rock-salt magnesium monoxide, N dopant on an O site neighboring a Na dopant on a Mg site, charge +4, Cs symmetry | PBEsol at r2SCAN's lattice | mean distance from N to 3 O neighbours (for the defect's N): 1.438 Å | mean distance from Na to 3 O neighbours (for the defect's Na): 2.098 Å